Calculated properties

bare Ru(0001) surface relative to amorphous SiO2 with 4.1 OH nm⁻², initial uptake of triisobutylaluminium with no inhibitor, at 10 Pa precursor by transition-state theory on r2SCAN+rVV10 (no better than guessing on published processes) (remark: this method missed its lab check on sticking probabilities; first steps on ideal surfaces, not a film's selectivity; one patch of a glass that a learned potential made; the slab has a lower form; this approach missed its lab check on selectivity; uptake on Ru(0001) may be too high) → log10 of the uptake rate on Ru(0001) over that on SiO2 (150 °C) 0.0, log10 of the uptake rate on Ru(0001) over that on SiO2 (250 °C) 0.0, log10 of the uptake rate on Ru(0001) over that on SiO2 (350 °C) 0.0